Calculated properties

Ga₂AlB₂P₅ (Cm, no. 8)
functional: MACE-MPA-0 (machine-learned potential)
bulk modulus K: 87 GPa

Li2AlO2F (P-3m1)
functional: PBEsol
bulk modulus K: 124 GPa